Computed values

| Formula | Symmetry | Case | Functional | Remark | Result |
|---|---|---|---|---|---|
| amorphous Ga-Zn mixed oxide with a molar Ga-to-Zn ratio of 1:5 | - | Zn atom (with a share of the trapped electrons; neighbours O at 2.02, 2.02 and 2.07 Å; nearest metal Ga at 2.44 Å; 1.59 Å from the defect) at an O vacancy (charge 0; the missing O was bonded to 1 Ga and 3 Zn; nearest metals Ga at 1.5 Å, Zn at 1.6 Å, Zn at 2.7 Å, Zn at 2.8 Å and Zn at 3.1 Å) | LAK on r²SCAN geometries | such values missed their lab check; a learned potential made the glass | ⁶⁷Zn quadrupolar coupling constant C_Q -18.1 MHz; electric-field-gradient (EFG) asymmetry η 0.39 |
| Mo(110), with half a layer of O in threefold hollows (2×1), then modified (added Cl: 3.6 per nm²) | - | recoil ejection of Cl from the surface, 4.289 eV Cl recoil perpendicular to and away from the surface, outermost site, 3 Cl–Mo surface bonds, cell area 1.12 nm², 0 K, one run | r²SCAN molecular dynamics | - | vertical rise Δz of Cl at 10.69 fs 0.50 Å; vertical rise Δz of Cl at 23.83 fs 1.03 Å; vertical rise Δz of Cl at 40.06 fs 1.56 Å; vertical rise Δz of Cl at 58.06 fs 2.03 Å; vertical rise Δz of Cl at 82.06 fs 2.54 Å |
| cubic diamond (carbon) | - | substitutional N impurity complexed with a substitutional N impurity, charge +1, spin 1/2, about D3d symmetry, nucleus: C with 4 C at 1.54 Å, 4.36 Å from the atom with the most spin, mean of 6 alike | r²SCAN on HSE06 geometries | in a test radical the isotropic part was over 25% off the all-electron value | ¹³C Fermi contact term a 0.60 MHz; axial component b of the carbon-13 hyperfine tensor (A∥ = a + 2b) 0.20 MHz |
| Si2H6* dissociation to SiH3SiH2* + H* on F/Ir(211) with 12.8 F atoms/nm² | - | slab cell with a surface area of 1.09 nm² | optB88-vdW//rev-vdW-DF2 | not checked against measurements; the layer rearranges into a higher form than its reference, and a lower one may exist; a pose with a barely broken bond is lower; an adsorbed state may be short-lived; it may split as it lands; an adsorbate has partly split | energy change of the surface reaction, each species adsorbed on its own -0.76 eV |
| Si(100)-(2×1):H,NH2 (one of each per dimer, NH2 at the same end of every dimer in a row) | - | band of the symmetric Si-C stretch of CH3 bonded to Si (one mode per cell) at the reacting site after the step N-H* + SiMe3(NMe2) → N-SiMe3* + HNMe2, 1.2 nm² per periodic cell | PBEsol | the product may have lower forms | mean bond length ⟨r⟩ of the stretching bonds 1.877 Å |
| amorphous phase of Mo45Si30O25 | - | quenched from the melt | PBEsol | its elements have begun to separate, so it may depend on the cell's size; a learned potential made the glass | smallest distance between two oxygen atoms 2.27 Å; O–Si distance of closest approach 1.57 Å; O–Mo distance of closest approach 1.95 Å; smallest distance between two silicon atoms 2.29 Å; Si–Mo distance of closest approach 2.36 Å; smallest distance between two molybdenum atoms 2.32 Å |
| short-circuited Re(0001)/HfO2(001)/Re(0001) capacitor with a polar Pca2_1 film | - | 8 cation layers thick, hcp Re strained to match the film, abrupt interfaces, single domain, polarization relative to cubic fluorite | HSE06 band edges on the r²SCAN+rVV10 line-up | this method missed its lab check; the electrode is strained by up to 5.3% | n-type SBH (polarization away from the interface) 1.89 eV; electron barrier height for polarization directed toward the interface 3.24 eV; hole barrier Φh at the interface with negative bound polarization charge 4.32 eV; Schottky barrier for holes ΦBp (P toward the contact) 2.97 eV |
| TiSi2 | Cmcm | Ar trapped at a vacancy of Si, the lowest of the inequivalent Si sites, Ar next to 4 Ti and 8 Si, including the vacancy's formation, Ar taken from Ar gas, removed Si referred to the pure element | r²SCAN | not checked against measurements | energy of solution ΔE_sol (ZPE not included) 6.90 eV; solution energy E_sol including zero-point energy 6.94 eV |
| gallium mononitride | - | substitutional Mn on the Ga site complexed with a N-site vacancy, charge 0, spin 5/2, about Cs symmetry, nucleus: Mn with 3 N at 2.06 Å, part of the defect and with the most spin | DD-PBE0 on HSE06 geometries | - | net unpaired spin inside the atomic Voronoi polyhedron 4.529 electrons |
| zinc-blende InP | F-43m | Zr migration by the interstitial mechanism, path: the lowest for long-range travel, charge +4 | r²SCAN | this method missed its lab check | migration energy Em at ΔV/V0 = -1.5% (hydrostatic) 2.407 eV; migration energy Em at ΔV/V0 = +1.5% (hydrostatic) 2.381 eV; activation energy for migration in the most favorable orientation, (001) biaxial strain of -2% 2.380 eV; activation energy for migration in the most favorable orientation, (001) biaxial strain of +2% 2.349 eV; Em under [110] uniaxial stress at -1% strain (most favourable orientation) 2.366 eV; Em under [110] uniaxial stress at +1% strain (most favourable orientation) 2.362 eV |
| amorphous In-Ga mixed oxide with a molar In-to-Ga ratio of 1:2 | - | O atom (bonded to 1 In and 2 Ga; 3.81 Å from the defect) at interstitial H (charge +1; as a hydroxyl; nearest metals Ga at 2.4 Å, Ga at 2.5 Å, In at 2.6 Å, Ga at 2.9 Å and In at 3.3 Å) | LAK on r²SCAN geometries | such values missed their lab check; a learned potential made the glass; includes a lasting rearrangement of the glass | oxygen-17 quadrupolar coupling C_Q -5.78 MHz |
| F/W(110) at a coverage of 7.1 atoms/nm² | - | recoil ejection of WF from the surface, WF kicked as a unit along the outward surface normal, shared ligands included, bound by 10 W-W, 1 W-F and 1 F-W bonds, W 1.55 Å below the topmost atom, 0.85 nm² supercell, T = 0 K | r²SCAN | this method missed its lab check on differences between elements' cohesive energies | ΔE for removal of neutral WF to infinity (all atoms frozen) 9.78 eV |
| gas-phase oxygen transfer Ru(cymene) + N2O → RuO(cymene) + N2 | - | cymene: p-cymene | transition-state theory with Eckart tunneling on r²SCAN-D4//ωB97X-D3(BJ) (ωB97X-V for some structures) | the same calculation in ωB97M-V missed its lab check on rates; needs a change of spin, so may be far slower; overstated, as the saddle lies below the reactants; a far lower saddle may exist | log10 of the triplet-channel high-pressure limiting rate coefficient in cm³ molecule⁻¹ s⁻¹ at 100 °C -9.5; log10 of the triplet-channel high-pressure limiting rate coefficient in cm³ molecule⁻¹ s⁻¹ at 200 °C -9.7; log10 of the triplet-channel high-pressure limiting rate coefficient in cm³ molecule⁻¹ s⁻¹ at 300 °C -10.3; log10 of the triplet-channel high-pressure limiting rate coefficient in cm³ molecule⁻¹ s⁻¹ at 400 °C -10.9 |
| P21/c monoclinic phase of ZrO2 with Be dopants at 3.12% of cation sites and charge-neutralizing O vacancies at 1.56% of sites | - | epitaxially strained to the (111) plane of the polar phase at 0% biaxial strain, in its own lowest-energy orientation, single Zr31BeO63 SQS | PBEsol | not checked against measurements; the monoclinic phase is strongly distorted | total energy difference with respect to the Pca2_1 ferroelectric film 24.1 meV per formula unit |
| OH on the AlN(10-10) surface, terminated by F on the outermost Al and H on the outermost N, one per atom | - | undissociated, 1.08 molecules/nm² | r²SCAN+rVV10 | a bond of the surface opens | shortest O-Al bond length between adsorbate and surface 1.81 Å; largest change in O-H bond length on adsorption -0.013 Å |
| [Ce(C6H6O7)(H2O)5]2+ (solvent: water) | - | square antiprismatic, singlet, ligand bound by 1 alcohol O and 2 carboxyl O, protonated at carboxyl O ×2; ligand, in any protonation state: citrate | ωB97M-V/SMD//B3LYP-D4 with no outer waters | - | IAO partial charge of Ce 1.47 e; IAO-based charge of coordinated citrate -0.51 e; average net charge per water ligand from IAO population analysis 0.21 e; most positive H atomic charge (IAO) 0.439 e |
| near-interface Ga_Hf in an a-HfO2/a-InGa3Zn2O8 stack | - | z = 1.5 Å into a-HfO2 (z = 0 at interface 2), bonding neighbors: 6 O | TASK | one site in one model; a metastable level in HSE06; includes a wider rearrangement of the stack; involves a charge at which the stack's own anions bond to each other; the same calculation in HSE06 missed its lab check | (+1/0) charge transition level above the VBM of amorphous InGa3Zn2O8 0.07 eV |
| normal Si-Si bond close to the Si(001)/SiO2 interface in model 2 | - | 1.9 Å into the Si from interface 1, total charge 0, reaction: Si-Si + HCl → Si-Cl + H-Si | r²SCAN | one path at one site in one model; not checked against measurements | energy change from the isolated neutral site and gaseous HCl to the initial state 0.57 eV; energy of the transition state with respect to the neutral site plus free HCl 1.37 eV; EFS relative to neutral site + HCl(g) 0.01 eV |
| germanium | Fd-3m | ordered alloy with Ga substituting for 1 of 16 Ge atoms, neutral Ge15Ga supercell, space group R3m, uniaxial tension along [111], all other stress components relaxed | RPBE | - | true stress at 15% elongation 10.7 GPa; true stress at 17.5% elongation 11.2 GPa; true stress at 20% elongation 10.9 GPa |
| bare α-quartz SiO2(0001), closed by siloxane bridges | - | reaction H2 → H* + H* (dissociative adsorption), 1.44 nm² cell | RPBE//r²SCAN+rVV10 | r2SCAN+rVV10 missed its lab check on barriers; another bond may react more easily; may be largely strain | E_act (adsorbed reactants → TS) 3.40 eV; ΔE‡ relative to separated reactants 3.41 eV; barrier ΔE‡ to the back reaction 0.80 eV |
| P21/c monoclinic phase of Hf0.75Zr0.25O2 with Al dopants at 6.25% of cation sites and charge-neutralizing O vacancies at 1.56% of sites | - | cell and ions relaxed to zero stress, single Hf23Zr7Al2O63 SQS cell | r²SCAN+rVV10 | - | CN_eff(Al) 5.2; average length of bonds to Al 1.923 Å; CN_eff(Hf) 6.6; average length of bonds to Hf 2.120 Å; CN_eff(Zr) 6.5; average length of bonds to Zr 2.124 Å |
| bare GaP(110) | - | etch step *PH + HF(g) → F (on 1 Ga) + *PH-H (HF splitting its H-F bond; once the site has reacted with 1 HF), 1.25 nm² cell | transition-state theory on rev-vdW-DF2//r²SCAN+rVV10 | not checked against measurements; a higher saddle may lie on the way | log10(rate/s⁻¹) per free site, from the gas at 1 Torr and 250 °C 0.4; log10(rate/s⁻¹) per free site, from the gas at 1 Torr and 600 °C 1.4; lg(k/s⁻¹) at 25 °C, reactant already adsorbed -6.8; lg(k/s⁻¹) at 250 °C, reactant already adsorbed 1.8; lg(k/s⁻¹) at 600 °C, reactant already adsorbed 6.4 |
| H interstitial in amorphous In-Ga-Zn-O (In:Ga:Zn = 3:1:1) | - | number of atoms: 168, sample index: 4, Fermi level: CBM, reference: ½H2 | HSE06 (relaxed in HSE06) | a learned potential made the glass; not checked against measurements; includes a lasting rearrangement of the glass | minimum E_form over sites (q = -1, hydroxyl next to 2 trapped electrons) 0.35 eV |
| ZnO(10-10) (wurtzite, clean surface) | - | C atom (in C9H21O3Ti; bonded to H, O and 2 C; C-O 1.44 Å, C-C 1.51 to 1.52 Å; one of 2 alike) of the adsorbed product of the step Ti(OiPr)4 → Ti(OiPr)3* + OiPr*, 0.75 nm⁻² coverage | HSE06 ΔSCF on r²SCAN+rVV10 geometries | its lab check passed, but had no case like this; the product may have lower forms | C 1s BE (vs. E_vac of the adsorbate-free surface, one-point calibration to experiment) 291.49 eV |
| reaction AlH3(N(CH3)3)* → AlH2(N(CH3)3)* + H* on Al-terminated RuAl(100) precovered with 13.0 F per nm² | - | slab cell with a surface area of 1.07 nm² | RPBE//rev-vdW-DF2 | the layer rearranges into a higher form than its reference, and a lower one may exist; an adsorbed state may be short-lived; the surface itself rearranges; no saddle, as the path falls straight to the products; the top lies below the separated reactants or products | E_max(proposed path) − E(adsorbed reactant) -0.16 eV |
| gaseous WCl5(NiPr2) | - | name: pentachloro(diisopropylamido)tungsten | PBE0-D3(BJ)//ωB97X-D3(BJ) | not checked against measurements | vertical IP 9.16 eV; EA (vertical) 3.37 eV; AEA 3.57 eV; negative-ion vertical detachment energy 3.70 eV |
| tetragonal germanium(IV) oxide | - | substitutional Ni on the Ge site, charge -2, spin 1, about D2h symmetry, nucleus: Ni with 6 O at 1.99 to 2.01 Å, part of the defect and with the most spin | DD-PBE0 on HSE06 geometries | not checked against measurements | ⁶¹Ni quadrupole coupling constant -1.42 MHz |
| product complex of the gas-phase silylation Mo(CH2CHCH2)Cp(CO)2 + SiH2Cl2 → Mo(SiHCl2)Cp(CO)2 + CH3CHCH2 | - | 2S+1 = 1 | ωB97X-D3(BJ) | - | d(Mo–C) for the bond broken by the reaction 2.31 Å; MBO(Mo–C) for the bond broken during the reaction 1.32; d(H–Si) for the bond broken by the reaction 5.25 Å; MBO(H–Si) for the bond broken during the reaction 0.00; d(Mo–Si) for the bond formed by the reaction 2.49 Å; MBO of the Mo–Si bond that forms in the reaction 0.86 |
| reaction Ni(tmeda)(CH3)Cl* → Ni(tmeda)Cl* + CH3* on Al-terminated NiAl(100) | - | tmeda: tetramethylethylenediamine | RPBE//rev-vdW-DF2 | this method puts whole depositions too far uphill; a bond is so stretched that an adsorbate may be little more than its pieces | energy change of the surface reaction, each species adsorbed on its own -1.07 eV |
| amorphous oxide with a metal composition of In:Ga:Zn = 1:4:1 | - | O atom (bonded to 1 In and 2 Ga; 3.44 Å from the defect) at interstitial H (charge -1; as a hydroxyl; nearest metals Ga at 2.5 Å, Ga at 2.7 Å, In at 2.7 Å, In at 2.7 Å and Zn at 2.8 Å) | r²SCAN | such values missed their lab check; a learned potential made the glass; metals trap two of the electrons, and in HSE06 such forms are almost never as stable as charge +1; includes a lasting rearrangement of the glass | oxygen-17 quadrupolar coupling C_Q 4.31 MHz; electric-field-gradient (EFG) asymmetry η 0.33 |
| splitting of surface-bound HCOOH into surface-bound COOH and one hydrogen adatom on rhodium (211) precovered with methylcyclopentadienyl at an areal density of 1.7 nm⁻² | - | slab cell with a surface area of 1.78 nm² | r²SCAN+rVV10//rev-vdW-DF2 | the same calculation in rev-vdW-DF2 missed its lab check on clean surfaces' barriers; the layer has a lower arrangement that the search missed; no saddle, as the path falls straight to the products; the slab's lower magnetic state isn't used; the top lies below the separated reactants or products | E_max(proposed path) − E(adsorbed reactant) -0.02 eV; proposed-path E_max relative to infinitely separated product adsorbates 0.83 eV |
| GaAs (F-43m) with Pb on 6.25% of the Ga sites (1.4×10²¹ cm⁻³) | - | periodic array of neutral dopants, at the undoped r2SCAN lattice, no spin-orbit coupling | TASK on r²SCAN geometries | not checked against measurements; its carriers are neither clearly free nor bound | host-core-aligned shift of the valence band maximum (VBM) with doping 0.015 eV; unfolded weight at the valence band edge Ev 96 %; Pb contribution to the valence band maximum 2.2 %; difference in valence band edge energy between spin channels (minority minus majority) 0.044 eV |